DFT results

rearranged form of fluorinated α-Al2O3(1-102), with terminal F and bridging F, after adsorbing 1.6 HF per nm², A = 1.22 nm² per surface cell by HSE06//r²SCAN+rVV10 (remark: a rebuilt layer, which a real surface needn't reach) => valence band edge of the top half of the slab, referenced to the vacuum level -9.78 eV, conduction band edge of the slab's upper half on the absolute (vacuum) scale -2.48 eV